DFT results

Q: What does r2SCAN+U+rVV10 give for Tl2MoI2Cl4 in No. 12?
A: The calculated min. direct gap is 0.73 eV and the bandgap calculated with spin–orbit coupling (SOC) is 0.49 eV.

Q: What does r2SCAN+U+rVV10 give for KAgCoBr5 in C2/c?
A: The calculated min. direct gap is 0.20 eV.

Task: estimate the DFT-HSE06 result for InSbCl6 in No. 143.
Answer: calculated min. direct gap 3.92 eV, bandgap calculated with spin–orbit coupling (SOC) 3.66 eV and calculated SOC-corrected minimum direct gap 3.75 eV

Task: estimate the DFT-HSE06 result for C4H5N5O2 in No. 14.
Answer: calculated min. direct gap 5.25 eV and bandgap calculated with spin–orbit coupling (SOC) 5.21 eV

Task: estimate the DFT-HSE06 result for K3CuCl5 in Ibam.
Answer: calculated min. direct gap 2.27 eV

Q: What does DFT-HSE06 give for K2YNb6Cl18 in No. 148?
A: The calculated min. direct gap is 0.90 eV.

Q: What does DFT-HSE06 give for NaCuAsO4 in P21/c?
A: The calculated min. direct gap is 3.84 eV.

Task: estimate the GW (G₀W₀@r2SCAN) result for magnesium chromate in No. 63.
Answer: calculated min. direct gap 4.89 eV, quasiparticle residue at the top of the valence band 0.73 and spectral weight of the quasiparticle peak at the CBM 0.74

Q: What does DFT-HSE06 give for Na2MnZr2Te6 in No. 12?
A: The calculated min. direct gap is 0.83 eV.

Task: estimate the DFT-HSE06 result for CaLaAgF6 in No. 143.
Answer: calculated min. direct gap 5.65 eV, bandgap calculated with spin–orbit coupling (SOC) 5.34 eV and calculated SOC-corrected minimum direct gap 5.50 eV

Q: What does DFT-HSE06 give for CsSiB3O7 in Pna21?
A: The calculated min. direct gap is 7.32 eV and the bandgap calculated with spin–orbit coupling (SOC) is 7.32 eV.

Q: What does DFT-HSE06 give for SrHgO2 in R-3m?
A: The calculated min. direct gap is 4.23 eV, the bandgap calculated with spin–orbit coupling (SOC) is 3.95 eV and the calculated SOC-corrected minimum direct gap is 4.16 eV.

Task: estimate the DFT-HSE06 result for LaEuCuS3 in Pnma.
Answer: calculated min. direct gap 1.16 eV

Task: estimate the DFT-HSE06 result for Ba2Cu2O3 in C2/m.
Answer: calculated min. direct gap 3.63 eV and bandgap calculated with spin–orbit coupling (SOC) 3.49 eV

Q: What does DFT-HSE06 give for MgCr2Ge4O12 in No. 5?
A: The calculated min. direct gap is 4.44 eV.

Q: What does DFT-HSE06 give for CoAs2O4 in No. 84?
A: The calculated min. direct gap is 3.79 eV.

Q: What does DFT-HSE06 give for C10H4CuN5O2 in No. 2?
A: The calculated min. direct gap is 1.92 eV and the bandgap calculated with spin–orbit coupling (SOC) is 1.87 eV.

Task: estimate the DFT-HSE06 result for TlGaUBr6 in No. 163.
Answer: calculated min. direct gap 2.27 eV

Q: What does DFT-HSE06 give for SrCeAlS4 in No. 11?
A: The calculated min. direct gap is 2.92 eV.

Q: What does DFT-HSE06 give for C12H12N2O6 in No. 2?
A: The calculated min. direct gap is 3.82 eV and the bandgap calculated with spin–orbit coupling (SOC) is 3.82 eV.

Task: estimate the DFT-HSE06 result for C12H9BrClN3O3 in No. 9.
Answer: calculated min. direct gap 3.36 eV and bandgap calculated with spin–orbit coupling (SOC) 3.36 eV

Task: estimate the DFT-HSE06 result for PrSmCl3 in No. 12 (remark: 4f levels left out).
Answer: calculated min. direct gap 1.12 eV

Task: estimate the DFT-HSE06 result for manganese hexafluorozirconate in No. 12.
Answer: calculated min. direct gap 5.69 eV

Task: estimate the DFT-HSE06 result for Li3SmAs2 in No. 164 (remark: 4f levels left out).
Answer: calculated min. direct gap 1.46 eV